Calculations on Co12Sc2P7 [P-6] with r2SCAN meta-GGA yield a mean Bader effective charge QB of Sc of 1.63 e, a mean Bader effective charge QB of Co of 0.11 e and a mean Bader effective charge QB of P of -0.66 e.
With r2SCAN meta-GGA, we obtain for Ba2Pt4SnGe3 [P-4m2] a mean Bader effective charge QB of Ba of 1.30 e, a mean Bader effective charge QB of Pt of -1.00 e, a mean Bader effective charge QB of Sn of 0.58 e and a mean Bader effective charge QB of Ge of 0.28 e.
With r2SCAN meta-GGA, we obtain for Nb5LaBa2O15 [P4/mbm] a mean Bader effective charge QB of Ba of 1.65 e, a mean Bader effective charge QB of La of 2.17 e, a mean Bader effective charge QB of Nb of 2.76 e and a mean Bader effective charge QB of O of -1.29 e.
Calculations on Tl3TmBi2Se6 [C2/m] with r2SCAN+rVV10 yield a mean Bader effective charge QB of Tl of 0.56 e, a mean Bader effective charge QB of Tm of 1.89 e, a mean Bader effective charge QB of Bi of 1.16 e and a mean Bader effective charge QB of Se of -0.98 e.
Calculations on ordered NiSeBr0.5Cl0.5 [Pmm2] with r2SCAN+rVV10 yield a mean Bader effective charge QB of Ni of 0.66 e, a mean Bader effective charge QB of Se of -0.24 e, a mean Bader effective charge QB of Br of -0.35 e and a mean Bader effective charge QB of Cl of -0.49 e.
Calculations on TiTaW4 [Cmmm] with r2SCAN meta-GGA yield a mean Bader effective charge QB of Ti of 1.28 e, a mean Bader effective charge QB of Ta of 0.55 e and a mean Bader effective charge QB of W of -0.46 e.
Calculations on Y2Co4AlGe3 [P-4m2] with r2SCAN meta-GGA yield a mean Bader effective charge QB of Y of 1.73 e, a mean Bader effective charge QB of Co of -0.77 e, a mean Bader effective charge QB of Al of 1.55 e and a mean Bader effective charge QB of Ge of -0.64 e.
Calculations on MnGe [P6/mmm] with r2SCAN meta-GGA yield a mean Bader effective charge QB of Mn of 0.32 e and a mean Bader effective charge QB of Ge of -0.32 e.
With r2SCAN meta-GGA, we obtain for Zn2PtIr [P4/mmm] a mean Bader effective charge QB of Ir of -0.66 e, a mean Bader effective charge QB of Pt of -0.64 e and a mean Bader effective charge QB of Zn of 0.65 e.
Calculations on CuNiLaCa [Amm2] with r2SCAN meta-GGA yield a mean Bader effective charge QB of Ca of 1.29 e, a mean Bader effective charge QB of La of 1.14 e, a mean Bader effective charge QB of Ni of -1.26 e and a mean Bader effective charge QB of Cu of -1.17 e.
With r2SCAN meta-GGA, we obtain for ZnCrY2C [P4/mmm] a mean Bader effective charge QB of Y of 1.63 e, a mean Bader effective charge QB of Cr of 0.25 e, a mean Bader effective charge QB of Zn of -1.44 e and a mean Bader effective charge QB of C of -2.07 e.
With r2SCAN meta-GGA, we obtain for D8m W5Si3 a mean Bader effective charge QB of W of 0.30 e and a mean Bader effective charge QB of Si of -0.50 e.
Calculations on C24H38N4NiO4P2S4 [P-1] with r2SCAN+rVV10 yield a mean Bader effective charge QB of S of -0.95 e.
Calculations on Al2SrSiO6 [C2/c] with r2SCAN meta-GGA yield a mean Bader effective charge QB of Sr of 1.66 e, a mean Bader effective charge QB of Al of 2.57 e, a mean Bader effective charge QB of Si of 3.34 e and a mean Bader effective charge QB of O of -1.69 e.
With r2SCAN meta-GGA, we obtain for semi-Heusler CuMnSb a mean Bader effective charge QB of Mn of 0.85 e, a mean Bader effective charge QB of Cu of -0.38 e and a mean Bader effective charge QB of Sb of -0.47 e.
Calculations on Ta5Ni4As4 [I4/m] with r2SCAN meta-GGA yield a mean Bader effective charge QB of Ta of 1.00 e, a mean Bader effective charge QB of Ni of -0.15 e and a mean Bader effective charge QB of As of -1.11 e.